DFT results

Calculations on the (100) CeCoGe surface (space group P4/nmm) (slab thickness = 4.1 Å) with DFT-r2SCAN yield a workfunction of 2.9 eV.